B4 MgO(11-20) (9.9 Å slab) was studied in GGA-PBEsol, where its ionisation energy equals 5.70 eV. Measurements on MgO (Fm-3m) find an ionisation energy of 9.1 eV (UPS).